DFT (r2SCAN) gives Rb2AlInBi2H2 [Pm] a calculated bandgap energy of 0.46 eV.

BLYP+D3(BJ) gives the orthorhombic ordered Mg0.5Cd0.5Te(110) surface [No. 26] (d_slab = 4.0 Å) (remark: doubtful: it includes the strain energy of another functional's geometry) a specific surface energy of 0.48 J m-2.

hybrid DFT (HSE06) predicts that neutral V_{Ru} in monoclinic RuK2F2Cl4 [No. 12] (36-atom simulation cell) has a calculated HOMO-LUMO energy gap ΔE_HL of 0.040 eV, a total spin moment per cell of 6 μ_B and a highest spin magnetic moment among all atomic sites of 1.822 μ_B.

DFT (r2SCAN) gives the tetragonal RuTaO4(110) surface [No. 109] (d_slab = 4.8 Å) an average nearest-neighbor distance of 1.881 angstrom, a geometric slab thickness excluding atomic radii of 4.646 angstrom and a min. internuclear distance of 1.833 angstrom.

DFT (r2SCAN) predicts that Sn_{Zn} in sphalerite zinc telluride (1 in every 16 substituted) has a unit cell dimension a of 6.179 angstrom, an average distance from the dopant site to its 4 nearest neighbors of 3.025 angstrom and a change in cell volume per atom of 3.255 %.

hybrid DFT (HSE06) predicts that a neutral Mg vacancy in MgIn2HfO6 [R3] (40-atom cell) has a calculated largest spacing between adjacent energy levels near the Fermi level of 2.869 eV, a calculated HOMO-LUMO energy gap ΔE_HL of 0.346 eV, a total spin moment per cell of 2 μ_B and a highest spin magnetic moment among all atomic sites of 0.354 μ_B.

HISS predicts that a sheet of La2GeI2 [P-3m1] (1 layer) has an electron effective mass m* of 0.27 m0.

HSE06+D3 predicts that a sheet of ScSbSe2Te [Cm] (2 layers) (remark: doubtful) has a VBM depth below vacuum of 4.16 eV.

r2SCAN+SOC gives N_{C} (next to 6 Ti) in trigonal Ga2TaTi3C2 [No. 156] (1 in every 8 substituted) a substitution energy of -2.00 eV.

hybrid DFT (HSE06) predicts that neutral Ta_{Fe} in cubic Fe4TaHf [No. 216] (24-atom supercell, elemental reference states) (remark: doubtful: it includes the strain energy of another functional's geometry) has a formation enthalpy of 0.98 eV.

PET-MAD-S 1.6 (machine-learned potential) gives tetragonal ordered MgS0.2Se0.8 [No. 82] a formation energy from the elements of -1.51 eV atom⁻¹.

hybrid DFT (HSE06) predicts that monoclinic Ni3PtGe4 [No. 6] has a near-Fermi-level density of states (DOS, window half-width ≈ 0.4 eV) of 0.228 states/eV per atom, a Voigt–Reuss–Hill shear modulus of 74.94 GPa, a VRH-averaged elastic modulus E of 193.6 GPa and a Voigt-Reuss-Hill Poisson ratio ν_VRH of 0.292.

hybrid DFT (HSE06) predicts that Fe4NiAl5 [P4/mmm] has a near-Fermi-level density of states (DOS, window half-width ≈ 0.2 eV) of 0.273 states/eV per atom, a DOS spin polarization near E_F of -25.24 % and a highest spin magnetic moment among all atomic sites of 2.468 μ_B.

hybrid DFT (HSE06) predicts that the orthorhombic Na2RbH3(100) surface [No. 71] (d_slab = 7.6 Å) has a calculated bandgap energy of 3.60 eV.

DFT-PBEsol gives Al_{Ge} (next to 3 Si and 1 Sn) in trigonal ordered Sn0.25Ge0.375Si0.375 [No. 156] (ε_biaxial = -1.5%, strain plane (0001) in the ordered-cell basis, Al doping level 16.7%) a unit cell dimension a of 4.033 angstrom, a unit-cell edge length c of 13.72 angstrom, an average distance from the dopant site to its 4 nearest neighbors of 2.520 angstrom and a change in cell volume per atom of 1.231 %.

rMS-RPBEl predicts that the tetragonal Fe4YbGe2(100) surface [No. 136] (d_slab = 10.6 Å) (remark: 4f levels left out) has a calculated bandgap energy of 0.00 eV.

PET-MAD-S 1.6 (machine-learned potential) gives neutral V_{Pd} (next to 2 Al, 6 Au and 5 Pd) in orthorhombic AlAu5Pd6 [No. 71] (24-atom supercell, elemental reference states) (remark: doubtful: it relaxed to a cell whose proportions differ from the given one's by over 8%) a formation enthalpy of 1.17 eV.

DFT-PBEsol gives neutral O_{i} in orthorhombic Pt3MnO6 [No. 65] (30-atom simulation cell) (remark: not the ground state; doubtful: the moment doesn't fit the electron count, so bands are partly filled on this k-mesh) a near-Fermi-level density of states (DOS, window half-width ≈ 0.4 eV) of 0.260 states/eV per atom, a DOS spin polarization near E_F of 9.33 %, a total spin moment per cell of 14.26 μ_B and a highest spin magnetic moment among all atomic sites of 4.004 μ_B.

HISS gives the (11-20) surface of MoPd3 [R-3m] (11.0 Å film) a calculated bandgap energy of 0.00 eV.

DFT (r2SCAN) predicts that the orthorhombic Ga2Ag3Au8(110) surface [No. 65] (d_slab = 7.0 Å) has a calculated bandgap energy of 0.00 eV.

PET-OMAD-S (machine-learned potential) gives the triclinic Bi2HgSn2(100) surface [No. 2] (d_slab = 4.4 Å) a specific surface energy of 0.32 J m-2.

DFT (r2SCAN) gives RuCo4Ni3 [Pmm2] a near-Fermi-level density of states (DOS, window half-width ≈ 0.2 eV) of 0.951 states/eV per atom, a DOS spin polarization near E_F of -52.22 % and a highest spin magnetic moment among all atomic sites of 2.030 μ_B.

HISS predicts that P substituting for Te in K2Li2SeTe [P4mm] (1 in 4) has a calculated largest spacing between adjacent energy levels near the Fermi level of 2.457 eV, a calculated HOMO-LUMO energy gap ΔE_HL of 0.000 eV, a total spin moment per cell of 1 μ_B and a highest spin magnetic moment among all atomic sites of 0.572 μ_B.

DFT (r2SCAN) gives the tetragonal NiMgN(110) surface [No. 123] (d_slab = 13.2 Å) (remark: doubtful) a highest spin magnetic moment among all atomic sites of 0.763 μ_B.